According to HSE06 on r²SCAN geometries, an O atom (bonded to 2 In and 2 Zn; 3.75 Å from the defect) at an O vacancy (charge +2; the missing O was bonded to 2 In and 1 Zn; nearest metals Zn at 2.0 Å, In at 2.4 Å, In at 2.5 Å, In at 3.4 Å and In at 3.5 Å) in amorphous In-Ga-Zn-O (In:Ga:Zn = 5:1:3) (remark: such values missed their lab check; a learned potential made the glass) has a ¹⁷O NMR quadrupolar coupling parameter C_Q of -2.25 MHz.

According to HSE06 on r²SCAN geometries, an O atom (bonded to 2 In and 2 Zn at 2.06 to 2.28 Å) in amorphous In-Ga-Zn-O (In:Ga:Zn = 5:1:6) (defect-free, quenched sample 3) (remark: such values missed their lab check; a learned potential made the glass) has a ¹⁷O NMR quadrupolar coupling parameter C_Q of -2.51 MHz.